{"formula": "Pt6B", "sg": "C2/c", "case": "(021) surface", "xc": "DFT (r2SCAN)", "electron work function [eV]": 5.45}
{"formula": "bcc wolfram", "case": "(321) surface plane", "experiment": "work function 4.52 eV ((321) face, 298 K, field emission)", "xc": "DFT (r2SCAN)", "electron work function [eV]": 4.45}